Relaxed structures from a DFT study of interstitial Mo in Al7BN8 (Cm)

They can include metastable forms and reference structures, such as a clean host or a free molecule. Learned potentials proposed many of the starting structures, and made any amorphous part.

A periodic cell (Al42B6MoN48, charge +4), relaxed in HSE06 with forces of up to 0.27 eV/Å left:
97
Lattice="9.7657 0 0.0055 4.8829 -9.1373 0.0027 -0.0177 0 -10.5579" pbc="T T T"
Al 4.821 -3.113 -10.552
Al 9.839 -9.074 -10.453
Al 4.987 -6.116 -10.529
Al 9.772 -6.117 -10.545
N 12.884 -6.048 -10.497
N 7.92 -3.027 -10.512
Al 9.887 -3.03 -10.535
N 3.135 -0.033 -10.538
Al 7.388 -4.723 -9.757
N 5.591 -1.575 -9.668
Al 2.488 -1.523 -9.688
N 10.396 -1.487 -9.679
Al 7.346 -7.709 -9.624
N 5.468 -7.65 -9.614
N 10.387 -7.579 -9.582
Al 12.259 -7.528 -9.576
Al 2.434 -4.584 -9.625
N 5.533 -4.55 -9.612
N 10.297 -4.587 -9.622
Mo 7.201 -2.446 -8.55
N 8.173 -1.161 -7.969
Al 4.876 -4.644 -7.872
Al 4.853 -1.425 -7.856
Al 10.092 -1.434 -7.877
N 7.926 -7.764 -7.792
Al 4.944 -7.59 -7.833
Al 9.832 -7.593 -7.82
N 2.995 -4.675 -7.791
Al 9.877 -4.541 -7.828
N 7.88 -4.399 -7.782
N 3 -1.414 -7.827
N 12.796 -7.386 -7.747
N 5.756 -9.07 -6.965
N 10.428 -9.13 -6.98
Al 7.355 -6.181 -6.958
N 5.537 -6.074 -6.977
N 10.578 -6.069 -6.988
B 12.217 -6.057 -6.973
N 5.752 -3.069 -7.04
Al 2.486 -3.046 -6.966
N 10.399 -3.004 -6.992
B 7.338 -9.075 -6.941
Al 12.247 -8.942 -6.894
B 7.214 -3.496 -6.668
N 12.735 -6.084 -5.394
N 7.839 -3.166 -5.36
N 2.991 -0.017 -5.409
Al 4.864 -6.101 -5.256
N 8.022 -6.144 -5.268
Al 9.768 -3.065 -5.262
N 3.14 -3.047 -5.259
Al 4.881 -0.007 -5.254
Al 9.9 -6.106 -5.235
Al 4.987 -3.046 -5.202
Al 0.125 -0.01 -5.226
N 8.004 -0.033 -5.196
Al 7.368 -7.629 -4.364
Al 12.247 -7.627 -4.359
Al 2.497 -4.535 -4.367
Al 2.483 -1.564 -4.366
N 10.369 -1.569 -4.354
N 10.377 -7.657 -4.327
N 5.485 -7.591 -4.342
Al 7.377 -4.723 -4.32
N 5.504 -4.596 -4.339
N 10.384 -4.556 -4.35
Al 7.391 -1.562 -4.306
N 5.514 -1.507 -4.345
Al 4.986 -7.632 -2.567
Al 9.802 -7.589 -2.577
Al 4.958 -4.569 -2.565
Al 9.894 -4.622 -2.577
Al 4.95 -1.551 -2.6
Al 9.847 -1.594 -2.571
N 7.905 -7.568 -2.512
N 12.797 -7.613 -2.523
N 7.972 -4.941 -2.522
N 3.062 -4.393 -2.514
N 7.976 -1.798 -2.51
N 3.056 -1.675 -2.511
Al 7.436 -3.395 -1.809
N 10.687 -9.119 -1.655
B 7.361 -6.225 -1.743
N 5.721 -6.105 -1.716
N 10.455 -6.123 -1.69
Al 12.28 -5.97 -1.664
B 2.472 -3.061 -1.726
N 10.622 -3.091 -1.714
N 5.614 -3.023 -1.663
Al 2.476 -0.056 -1.705
N 0.635 -0.04 -1.735
B 12.163 -8.538 -1.588
Al 7.042 -1.406 -0.627
N 12.762 -8.925 -0.275
N 7.895 -6.204 -0.145
N 2.988 -3.068 -0.117
Al 4.881 -9.126 -0.014

A periodic cell (Al42B6MoN48, charge +3, net moment 1 μB), relaxed in HSE06 with forces of up to 0.24 eV/Å left:
97
Lattice="9.7657 0 0.0055 4.8829 -9.1373 0.0027 -0.0177 0 -10.5579" pbc="T T T"
Al 5.029 -6.124 -10.534
N 8.034 -3.034 -10.483
Al 9.938 -3.043 -10.547
Al 2.607 -1.594 -9.886
Al 7.3 -1.443 -9.886
Al 12.261 -7.573 -9.652
Al 2.556 -4.617 -9.733
Al 7.382 -4.617 -9.748
N 10.471 -4.608 -9.727
N 5.455 -1.554 -9.658
N 10.498 -1.497 -9.699
N 5.504 -7.66 -9.606
Al 7.375 -7.676 -9.637
N 10.369 -7.588 -9.61
N 5.506 -4.555 -9.609
N 7.988 -1.159 -8.175
Al 10.081 -4.758 -7.973
N 8.156 -4.732 -8.033
N 2.962 -1.782 -8.032
Al 4.935 -7.571 -7.858
Al 4.887 -4.641 -7.872
Al 4.826 -1.535 -7.906
Al 1.066 -1.389 -7.917
Al 9.838 -7.662 -7.842
N 12.804 -7.441 -7.784
N 2.988 -4.809 -7.818
N 7.924 -7.751 -7.715
Mo 8.384 -2.768 -7.522
Al 12.208 -9.007 -6.993
N 10.634 -6.18 -6.973
B 12.25 -6.153 -6.993
N 5.564 -6.067 -6.984
Al 7.4 -6.071 -6.985
Al 2.558 -3.238 -6.969
N 10.389 -3.06 -6.996
N 5.491 -0.071 -7.01
N 5.807 -8.989 -6.914
N 5.414 -3.077 -6.842
B 7.271 -8.682 -6.718
B 6.756 -3.067 -6.418
N 7.862 -9.06 -5.375
N 12.757 -6.091 -5.404
N 7.78 -3.041 -5.375
Al 9.764 -9.132 -5.268
Al 4.881 -6.08 -5.263
N 7.976 -0.014 -5.288
Al 4.958 -9.107 -5.223
N 7.997 -6.059 -5.25
Al 9.876 -6.112 -5.249
Al 9.864 -3.051 -5.195
N 2.976 -3.045 -5.211
Al 4.794 -3.05 -5.055
N 10.381 -7.647 -4.365
Al 12.258 -7.628 -4.371
N 10.335 -1.516 -4.353
N 5.486 -7.574 -4.344
Al 7.361 -7.528 -4.304
Al 7.347 -4.663 -4.256
Al 2.453 -4.589 -4.335
N 5.482 -4.585 -4.32
N 10.341 -4.571 -4.344
Al 2.442 -1.507 -4.34
N 5.454 -1.497 -4.332
Al 7.323 -1.408 -4.275
N 12.806 -7.75 -2.554
Al 4.952 -7.626 -2.565
Al 9.851 -7.608 -2.585
Al 9.845 -1.506 -2.551
N 7.932 -7.472 -2.515
N 7.939 -4.708 -2.477
Al 4.958 -4.58 -2.535
Al 9.847 -4.598 -2.549
N 3.043 -4.46 -2.546
N 3.039 -1.645 -2.538
Al 4.951 -1.523 -2.536
N 7.933 -1.396 -2.505
B 2.481 -3.094 -1.771
N 10.605 -3.054 -1.759
N 5.558 -9.131 -1.716
Al 7.391 -9.12 -1.718
N 10.609 -9.126 -1.739
B 12.239 -9.076 -1.74
N 5.73 -6.107 -1.722
B 7.354 -6.137 -1.702
N 10.45 -6.112 -1.726
Al 12.284 -6.112 -1.713
N 5.585 -3.051 -1.725
Al 7.417 -3.053 -1.703
N 3.053 -3.123 -0.263
N 12.763 -9.07 -0.223
N 7.88 -6.144 -0.163
N 8.056 -9.126 0.001
Al 9.908 -9.11 0.004
Al 9.786 -6.113 -0.025
N 12.953 -6.123 -0.001
Al 4.927 -3.08 -0.026
Al 0.022 -0.005 -0.001

A periodic cell (Al42B6MoN48, charge +2, net moment 2 μB), relaxed in HSE06 with forces of up to 0.24 eV/Å left:
97
Lattice="9.7657 0 0.0055 4.8829 -9.1373 0.0027 -0.0177 0 -10.5579" pbc="T T T"
Al 5.007 -6.112 -10.549
Al 9.763 -6.126 -10.549
N 12.882 -6.108 -10.486
Al 9.885 -3.05 -10.545
N 3.138 -0.014 -10.545
Al 5.006 -0.037 -10.544
Al 2.455 -4.52 -9.852
N 5.485 -7.665 -9.68
Al 7.342 -7.665 -9.704
Al 12.244 -7.675 -9.704
N 5.55 -4.561 -9.714
Al 7.404 -4.578 -9.719
Al 7.364 -1.618 -9.651
Al 2.487 -1.481 -9.659
N 10.36 -7.625 -9.612
N 10.371 -4.609 -9.616
N 5.481 -1.578 -9.618
N 10.377 -1.52 -9.625
N 3.313 -4.094 -8.137
N 12.914 -7.949 -7.951
Al 5.036 -7.695 -7.898
Al 9.629 -7.738 -7.914
Al 9.726 -4.559 -7.869
Al 5.264 -4.49 -7.923
Al 9.838 -1.581 -7.864
Al 4.936 -1.517 -7.855
N 7.778 -7.767 -7.816
N 7.814 -4.489 -7.809
N 7.941 -1.825 -7.807
N 3.028 -1.288 -7.79
B 2.94 -5.194 -7.531
N 10.439 -9.119 -6.988
N 10.177 -6.168 -6.977
N 5.43 -6.096 -7.002
Al 7.334 -6.133 -6.961
B 7.347 -3.08 -6.984
N 10.433 -3.103 -6.997
N 5.744 -2.997 -6.972
Al 7.385 -0.3 -6.986
N 0.815 -0.061 -6.996
B 2.42 -0.011 -7.006
Al 2.471 -2.831 -6.946
Mo 11.991 -6.796 -6.642
N 7.873 -3.083 -5.399
N 2.974 -0.016 -5.405
N 3.116 -3.083 -5.261
Al 9.764 -3.084 -5.265
Al 0.116 -0.037 -5.251
Al 4.865 -0.02 -5.264
N 7.98 -0.016 -5.256
Al 4.937 -6.114 -5.196
N 7.875 -6.122 -5.208
Al 5 -3.059 -5.241
Al 9.698 -6.109 -5.127
N 12.817 -6.182 -4.975
Al 2.49 -1.566 -4.356
N 10.374 -1.583 -4.361
N 5.495 -1.51 -4.361
N 5.479 -7.651 -4.329
N 10.376 -7.654 -4.342
Al 7.338 -7.643 -4.326
N 5.485 -4.584 -4.334
Al 7.345 -4.599 -4.325
N 10.354 -4.583 -4.336
Al 2.471 -4.525 -4.269
Al 7.374 -1.546 -4.346
Al 12.255 -7.79 -4.124
Al 4.956 -4.568 -2.557
Al 4.962 -1.553 -2.581
Al 9.845 -1.542 -2.577
Al 4.979 -7.667 -2.541
Al 9.825 -7.631 -2.538
N 7.92 -7.509 -2.509
N 7.923 -4.732 -2.506
Al 9.837 -4.599 -2.544
N 3.039 -4.435 -2.467
N 3.045 -1.667 -2.542
N 7.929 -1.425 -2.524
N 12.827 -7.821 -2.383
N 5.713 -6.114 -1.742
B 7.348 -6.114 -1.728
N 10.447 -6.118 -1.701
Al 12.283 -6.119 -1.681
N 5.56 -3.054 -1.722
Al 7.394 -3.07 -1.71
N 10.601 -3.064 -1.733
B 2.473 -3.03 -1.733
B 7.356 -0.057 -1.675
N 0.678 -0.046 -1.71
Al 2.511 -0.033 -1.707
N 5.717 -0.029 -1.731
N 2.99 -2.996 -0.204
N 7.892 -6.128 -0.145
N 7.857 -0.081 -0.135
Al 4.894 -3.054 -0.02
N 8.045 -3.074 0.005
Al 9.76 -0.041 -0.005

A periodic cell (Al42B6MoN48, charge +1, net moment 1 μB), relaxed in HSE06 with forces of up to 0.26 eV/Å left:
97
Lattice="9.7657 0 0.0055 4.8829 -9.1373 0.0027 -0.0177 0 -10.5579" pbc="T T T"
Al 9.906 -9.125 -10.542
Al 5.029 -6.116 -10.528
N 12.925 -6.094 -10.532
Al 4.907 -3.066 -10.541
Al 9.916 -3.054 -10.546
N 8.03 -3.046 -10.508
N 3.162 -0.009 -10.543
Al 7.37 -1.462 -9.839
Al 2.489 -4.604 -9.692
Al 7.395 -4.596 -9.681
N 10.4 -4.604 -9.675
Al 2.546 -1.517 -9.703
N 10.462 -1.508 -9.707
N 5.494 -7.663 -9.609
Al 7.382 -7.688 -9.633
N 10.395 -7.595 -9.619
Al 12.274 -7.566 -9.645
N 5.502 -4.566 -9.601
N 5.509 -1.544 -9.622
N 8.232 -0.924 -8.198
N 8.065 -4.911 -7.955
Al 9.848 -7.648 -7.854
Al 4.786 -4.69 -7.891
Al 9.926 -4.631 -7.894
Al 4.883 -1.501 -7.865
Al 10.113 -1.433 -7.919
N 7.95 -7.89 -7.79
Al 4.945 -7.614 -7.843
N 12.802 -7.345 -7.776
N 2.926 -4.7 -7.81
N 2.97 -1.423 -7.804
B 7.774 -2.034 -7.585
N 5.77 -9.092 -6.968
Al 7.394 -6.339 -6.971
N 5.557 -6.094 -6.98
N 10.602 -6.128 -6.987
B 12.206 -6.08 -7.003
Al 2.475 -3.064 -6.957
N 5.301 -3.111 -6.971
N 10.337 -3.036 -6.994
B 2.485 -0.022 -6.987
N 5.569 -0.031 -6.995
Al 12.264 -8.909 -6.945
Mo 7.168 -3.576 -6.747
N 12.76 -6.092 -5.387
N 3.015 -0.031 -5.389
Al 4.886 -6.107 -5.255
Al 4.904 -0.027 -5.264
N 8.028 -0.015 -5.257
N 8.002 -6.115 -5.239
Al 9.896 -6.113 -5.242
N 3.025 -3.065 -5.203
Al 9.822 -3.055 -5.188
Al 0.144 -0.005 -5.241
Al 4.857 -3.069 -5.126
N 7.963 -3.136 -4.945
N 10.397 -7.662 -4.356
N 5.519 -7.598 -4.349
Al 7.398 -7.629 -4.34
Al 12.278 -7.643 -4.35
Al 2.481 -4.582 -4.323
N 5.495 -4.614 -4.319
N 10.39 -4.592 -4.323
Al 2.49 -1.545 -4.323
N 5.498 -1.528 -4.339
Al 7.389 -1.482 -4.291
N 10.397 -1.528 -4.327
Al 7.382 -4.72 -4.162
Al 4.981 -7.634 -2.573
Al 9.862 -7.62 -2.575
Al 9.856 -1.51 -2.555
N 12.83 -7.736 -2.537
N 7.948 -7.51 -2.513
Al 4.963 -4.579 -2.529
Al 9.87 -4.61 -2.543
N 3.056 -4.447 -2.498
N 3.066 -1.674 -2.5
Al 4.981 -1.542 -2.548
N 7.939 -1.371 -2.474
N 7.953 -4.773 -2.398
B 12.261 -9.109 -1.73
N 5.734 -6.114 -1.716
B 7.375 -6.132 -1.67
N 10.46 -6.123 -1.699
Al 12.294 -6.109 -1.693
B 2.488 -3.06 -1.725
N 5.585 -3.06 -1.697
Al 7.423 -3.063 -1.697
N 10.616 -3.058 -1.739
N 0.695 0 -1.717
Al 2.53 -0.014 -1.702
N 5.733 -0.004 -1.737
N 12.769 -9.073 -0.218
N 7.875 -6.151 -0.127
N 3.035 -3.067 -0.139
Al 9.777 -6.115 0.003
Al 0.023 -0.003 -0.014

A periodic cell (Al42B6MoN48), relaxed in HSE06 with forces of up to 0.19 eV/Å left:
97
Lattice="9.7657 0 0.0055 4.8829 -9.1373 0.0027 -0.0177 0 -10.5579" pbc="T T T"
Al -0.003 -0.021 -10.555
Al 9.904 -9.131 -10.538
Al 5.025 -6.122 -10.52
Al 9.757 -6.115 -10.549
N 12.919 -6.105 -10.527
Al 4.909 -3.069 -10.537
Al 9.918 -3.055 -10.545
N 8.033 -3.042 -10.526
N 3.158 -0.006 -10.538
Al 7.373 -1.468 -9.809
Al 2.492 -4.61 -9.682
Al 7.397 -4.587 -9.685
N 10.402 -4.605 -9.678
Al 2.558 -1.516 -9.678
N 10.476 -1.523 -9.7
N 5.488 -7.672 -9.608
Al 7.376 -7.685 -9.626
N 10.392 -7.598 -9.62
Al 12.275 -7.586 -9.633
N 5.501 -4.571 -9.6
N 5.507 -1.545 -9.631
N 8.259 -0.85 -8.236
N 8.061 -4.899 -7.972
Al 9.841 -7.646 -7.851
Al 4.798 -4.7 -7.87
Al 9.92 -4.613 -7.892
Al 10.065 -1.454 -7.912
N 7.942 -7.872 -7.785
Al 4.931 -7.643 -7.838
N 12.789 -7.337 -7.766
N 2.933 -4.71 -7.815
Al 4.943 -1.537 -7.844
N 3.005 -1.407 -7.799
B 7.776 -1.998 -7.605
N 5.779 -9.114 -6.968
Al 12.262 -8.93 -6.957
Al 7.384 -6.305 -6.973
N 5.545 -6.127 -6.978
N 10.593 -6.121 -6.989
B 12.201 -6.074 -7.015
Al 2.521 -3.058 -6.956
N 5.242 -3.145 -6.958
N 10.398 -3.046 -6.988
B 2.491 -0.029 -6.997
N 5.563 -0.021 -6.992
Mo 7.212 -3.481 -6.789
N 12.758 -6.084 -5.379
N 3.018 -0.031 -5.378
Al 4.884 -6.11 -5.255
Al 4.903 -0.03 -5.266
N 8.031 0.001 -5.258
N 8.004 -6.122 -5.237
Al 9.893 -6.112 -5.246
N 3.026 -3.064 -5.183
Al 9.828 -3.05 -5.205
Al 0.147 -0.006 -5.246
Al 4.862 -3.087 -5.139
N 7.967 -3.119 -4.954
N 10.396 -7.661 -4.355
Al 12.278 -7.636 -4.355
N 5.518 -7.602 -4.344
Al 7.397 -7.629 -4.342
Al 2.477 -4.579 -4.319
N 5.49 -4.625 -4.308
N 10.385 -4.591 -4.322
Al 2.492 -1.545 -4.32
N 5.498 -1.534 -4.343
Al 7.391 -1.474 -4.308
N 10.398 -1.525 -4.324
Al 7.377 -4.71 -4.192
Al 4.977 -7.638 -2.57
Al 9.857 -7.622 -2.576
Al 4.98 -1.546 -2.554
Al 9.851 -1.512 -2.557
N 12.827 -7.733 -2.539
N 7.943 -7.514 -2.511
Al 4.962 -4.584 -2.527
Al 9.861 -4.61 -2.546
N 3.052 -4.45 -2.489
N 3.065 -1.673 -2.492
N 7.934 -1.367 -2.485
N 7.944 -4.772 -2.414
B 12.259 -9.113 -1.731
N 5.729 -6.119 -1.711
B 7.372 -6.131 -1.673
N 10.453 -6.123 -1.699
Al 12.29 -6.113 -1.688
B 2.489 -3.062 -1.716
N 5.581 -3.063 -1.698
Al 7.42 -3.058 -1.705
N 10.614 -3.06 -1.741
N 0.689 -0.005 -1.708
Al 2.525 -0.017 -1.693
N 5.725 -0.005 -1.74
N 12.761 -9.082 -0.232
N 7.871 -6.15 -0.133
N 3.037 -3.07 -0.134

A periodic cell (Al42B6MoN48, charge -1, net moment 1 μB), relaxed in HSE06 with forces of up to 0.26 eV/Å left:
97
Lattice="9.7657 0 0.0055 4.8829 -9.1373 0.0027 -0.0177 0 -10.5579" pbc="T T T"
Al 7.377 -4.63 -9.811
Al 7.377 -1.462 -9.81
Al 2.505 -4.585 -9.714
N 5.497 -4.566 -9.693
N 10.413 -4.592 -9.73
Al 2.504 -1.506 -9.714
N 5.497 -1.526 -9.693
N 10.413 -1.5 -9.73
N 5.486 -7.652 -9.644
Al 7.37 -7.679 -9.635
N 10.369 -7.578 -9.642
Al 12.252 -7.55 -9.632
N 8.075 -4.871 -8.093
N 8.076 -1.221 -8.09
Al 4.942 -7.6 -7.872
Al 9.826 -7.631 -7.87
N 2.978 -4.707 -7.853
Al 4.885 -4.615 -7.926
Al 9.935 -4.649 -7.945
Al 4.884 -1.477 -7.926
N 2.977 -1.383 -7.853
Al 9.935 -1.444 -7.944
N 7.917 -7.825 -7.791
N 12.798 -7.404 -7.788
Mo 7.533 -3.047 -7.262
N 5.389 -3.046 -7.13
N 10.361 -3.047 -7.071
N 5.734 -9.107 -7.024
B 7.347 -9.136 -7.034
Al 12.273 -9.057 -6.991
Al 7.39 -6.173 -6.995
N 5.548 -6.085 -7.03
N 10.617 -6.123 -7.022
B 12.229 -6.093 -7.03
Al 2.508 -3.046 -7.02
N 5.548 -0.007 -7.03
N 12.775 -6.068 -5.434
B 7.714 -3.044 -5.448
N 3.009 -0.023 -5.44
Al 5.022 -9.131 -5.285
Al 4.895 -6.089 -5.312
N 8.027 -6.138 -5.252
Al 9.905 -6.098 -5.282
N 3.124 -3.046 -5.279
Al 5.048 -3.046 -5.313
Al 4.895 -0.003 -5.312
N 12.91 -9.09 -5.249
Al 9.83 -3.046 -5.247
N 5.521 -7.585 -4.389
Al 7.399 -7.645 -4.387
N 10.402 -7.644 -4.387
Al 12.281 -7.584 -4.384
N 5.484 -4.608 -4.36
N 10.433 -4.581 -4.389
Al 2.53 -4.537 -4.389
Al 2.529 -1.554 -4.39
N 5.484 -1.483 -4.36
N 10.432 -1.511 -4.388
Al 7.345 -4.787 -4.179
Al 7.345 -1.304 -4.18
N 8.089 -3.046 -4.082
N 12.822 -7.669 -2.555
Al 4.966 -7.623 -2.613
N 7.94 -7.56 -2.558
Al 9.849 -7.607 -2.611
Al 4.96 -4.565 -2.581
Al 9.821 -4.596 -2.625
Al 4.959 -1.527 -2.582
Al 9.821 -1.496 -2.624
N 3.049 -4.418 -2.533
N 3.047 -1.673 -2.534
N 7.917 -4.901 -2.394
N 7.918 -1.191 -2.394
Al 7.444 -3.045 -1.873
N 5.561 -9.132 -1.752
N 5.706 -6.122 -1.75
N 10.444 -6.096 -1.75
B 2.474 -3.046 -1.774
N 5.592 -3.045 -1.768
N 10.58 -3.046 -1.793
N 10.588 -9.107 -1.748
B 12.258 -9.064 -1.694
B 7.375 -6.165 -1.697
Al 12.276 -6.067 -1.723
Al 2.511 -0.024 -1.729
N 12.759 -9.032 -0.168
N 7.876 -6.198 -0.171
N 3.025 -3.046 -0.176
Al 4.891 -9.126 -0.043
Al 9.897 -9.11 -0.01
Al 5.015 -6.12 -0.013
Al 9.775 -6.103 -0.041
N 12.914 -6.086 0.001
Al 4.933 -3.046 -0.045
N 8.013 -3.045 -0.046
Al 9.899 -3.046 -0.036
N 3.148 -0.005 -0.004

A periodic cell (Al42B6MoN48, charge -2, net moment 2 μB), relaxed in HSE06 with forces of up to 0.24 eV/Å left:
97
Lattice="9.7657 0 0.0055 4.8829 -9.1373 0.0027 -0.0177 0 -10.5579" pbc="T T T"
Al 7.391 -4.604 -9.81
Al 7.391 -1.488 -9.81
Al 2.512 -4.58 -9.712
N 5.5 -4.564 -9.695
N 10.424 -4.584 -9.741
Al 2.512 -1.511 -9.712
N 5.5 -1.528 -9.695
N 10.425 -1.508 -9.741
N 5.481 -7.658 -9.645
Al 7.367 -7.675 -9.638
N 10.364 -7.571 -9.643
Al 12.25 -7.554 -9.636
N 8.092 -4.892 -8.128
N 8.093 -1.199 -8.128
Al 9.921 -4.641 -7.962
Al 9.922 -1.452 -7.962
Al 4.939 -7.606 -7.873
Al 9.823 -7.624 -7.871
N 2.989 -4.699 -7.854
Al 4.9 -4.608 -7.922
Al 4.899 -1.483 -7.922
N 2.988 -1.392 -7.853
N 7.914 -7.828 -7.796
N 12.796 -7.401 -7.793
N 5.42 -3.045 -7.12
Mo 7.556 -3.046 -7.109
N 10.358 -3.046 -7.071
N 5.737 -9.115 -7.034
Al 12.28 -9.071 -7.003
Al 7.397 -6.158 -7.006
N 5.549 -6.089 -7.031
N 10.619 -6.114 -7.032
B 12.231 -6.091 -7.033
Al 2.508 -3.046 -7.009
B 2.466 -0.001 -7.039
N 5.549 -0.003 -7.031
N 12.772 -6.062 -5.442
N 3.008 -0.03 -5.447
Al 5.021 -9.136 -5.294
Al 9.773 -9.133 -5.309
N 12.914 -9.058 -5.258
N 8.031 -6.17 -5.261
Al 4.89 -6.097 -5.312
Al 9.904 -6.092 -5.292
N 3.151 -3.046 -5.279
Al 5.118 -3.046 -5.295
B 7.724 -3.046 -5.263
Al 9.816 -3.046 -5.245
Al 7.392 -7.658 -4.389
N 5.517 -7.594 -4.391
N 10.398 -7.635 -4.389
Al 12.274 -7.571 -4.387
N 10.445 -4.583 -4.399
Al 2.542 -4.531 -4.391
Al 2.541 -1.56 -4.391
N 10.444 -1.509 -4.398
N 5.462 -4.635 -4.34
N 5.462 -1.457 -4.341
Al 7.338 -4.796 -4.215
Al 7.339 -1.297 -4.216
N 8.168 -3.047 -3.89
Al 4.951 -7.631 -2.615
N 7.928 -7.59 -2.562
Al 9.835 -7.598 -2.612
N 12.81 -7.639 -2.559
Al 4.961 -4.576 -2.57
Al 9.781 -4.582 -2.648
Al 4.96 -1.516 -2.571
Al 9.782 -1.51 -2.647
N 3.048 -4.415 -2.529
N 3.046 -1.677 -2.529
N 7.889 -4.957 -2.413
N 7.889 -1.136 -2.413
Al 7.457 -3.046 -1.941
N 10.428 -6.082 -1.756
B 2.47 -3.046 -1.781
N 5.597 -3.045 -1.775
N 10.587 -3.046 -1.807
N 0.662 -0.009 -1.761
N 10.573 -9.088 -1.741
B 12.242 -9.039 -1.699
B 7.359 -6.191 -1.701
N 5.69 -6.142 -1.743
Al 12.261 -6.05 -1.722
Al 2.495 -0.041 -1.728
N 12.747 -9.03 -0.175
N 7.865 -6.199 -0.177
N 3.034 -3.046 -0.177
Al 4.942 -3.046 -0.053
N 8.027 -3.046 -0.108
Al 9.905 -3.046 -0.058
Al 9.897 -9.107 -0.006
Al 14.645 -9.136 -0.04
Al 5.014 -6.122 -0.008
Al 9.762 -6.094 -0.043
N 12.911 -6.085 0.002
N 3.146 -0.007 -0.003

A periodic cell (Al42B6MoN48, charge -3, net moment 3 μB), relaxed in HSE06 with forces of up to 0.26 eV/Å left:
97
Lattice="9.7657 0 0.0055 4.8829 -9.1373 0.0027 -0.0177 0 -10.5579" pbc="T T T"
Al 7.393 -4.593 -9.795
Al 7.393 -1.499 -9.795
Al 2.506 -4.587 -9.704
N 5.501 -4.571 -9.701
N 10.422 -4.584 -9.745
Al 2.506 -1.505 -9.704
N 5.5 -1.52 -9.702
N 10.423 -1.509 -9.745
N 5.476 -7.664 -9.646
Al 7.364 -7.67 -9.634
N 10.36 -7.565 -9.645
Al 12.247 -7.558 -9.632
N 8.108 -4.883 -8.131
N 8.109 -1.207 -8.131
Al 4.937 -7.623 -7.871
Al 9.82 -7.607 -7.87
N 3.01 -4.748 -7.865
Al 4.902 -4.631 -7.931
Al 9.927 -4.597 -7.948
Al 4.901 -1.46 -7.931
Al 9.927 -1.496 -7.949
N 3.01 -1.342 -7.865
N 7.911 -7.813 -7.795
N 12.793 -7.415 -7.792
N 5.251 -3.046 -7.119
Mo 7.43 -3.046 -7.055
N 10.556 -3.046 -7.125
B 2.467 -0.001 -7.053
N 5.736 -9.126 -7.036
N 10.435 -9.126 -7.028
Al 12.285 -9.091 -7.005
N 5.553 -6.103 -7.031
Al 7.402 -6.138 -7.008
N 10.619 -6.105 -7.035
B 12.233 -6.091 -7.047
Al 2.653 -3.046 -7.027
N 12.775 -6.063 -5.439
Al 9.905 -3.046 -5.367
N 3.01 -0.028 -5.444
Al 9.773 -9.128 -5.309
N 12.91 -9.055 -5.255
N 8.027 -6.173 -5.258
Al 4.89 -6.101 -5.312
Al 9.9 -6.081 -5.295
Al 5.106 -3.046 -5.274
Al 0.135 -0.011 -5.3
N 3.157 -3.046 -5.246
B 7.863 -3.046 -5.224
Al 7.388 -7.658 -4.391
N 5.512 -7.602 -4.392
N 10.394 -7.627 -4.389
Al 12.269 -7.571 -4.388
N 10.45 -4.574 -4.405
Al 2.541 -4.534 -4.384
Al 2.54 -1.558 -4.384
N 10.449 -1.518 -4.404
N 5.456 -4.642 -4.334
N 5.456 -1.451 -4.335
Al 7.336 -4.774 -4.229
Al 7.337 -1.318 -4.23
N 8.134 -3.047 -3.797
Al 9.754 -4.561 -2.669
Al 9.755 -1.532 -2.668
Al 4.942 -7.641 -2.617
N 7.92 -7.603 -2.562
Al 9.824 -7.588 -2.614
N 12.802 -7.626 -2.559
Al 4.964 -4.581 -2.564
Al 4.963 -1.511 -2.565
N 3.051 -4.413 -2.52
N 3.049 -1.678 -2.52
N 7.873 -4.982 -2.414
N 7.873 -1.11 -2.414
Al 7.446 -3.045 -1.952
N 10.415 -6.067 -1.764
B 2.467 -3.046 -1.776
N 5.587 -3.045 -1.768
N 10.591 -3.046 -1.808
N 0.649 -0.024 -1.768
N 10.564 -9.074 -1.739
B 12.234 -9.028 -1.696
N 5.681 -6.155 -1.74
B 7.351 -6.201 -1.698
Al 12.248 -6.042 -1.722
Al 2.483 -0.049 -1.727
N 12.741 -9.03 -0.172
N 7.858 -6.199 -0.174
N 3.035 -3.046 -0.163
N 8.028 -3.046 -0.118
Al 9.907 -3.046 -0.062
Al 9.89 -9.101 -0.006
Al 5.007 -6.128 -0.008
Al 9.755 -6.085 -0.045
N 12.904 -6.089 0
Al 4.939 -3.046 -0.044
N 3.138 -0.003 -0.005
Al 9.755 -0.007 -0.044
